When the product complex of the gas-phase ligand exchange Rh(C2H4)2(acac) + AlH3 → RhH(C2H4)2 + AlH2(acac) (singlet; acac: acetylacetonate) is calculated with ωB97X-D3(BJ), the order of the additional carbon-aluminum bond between the two reacting species from Mayer analysis is 0.18 and the Hirshfeld partial charge summed over the first reactant's atoms is -0.05 e.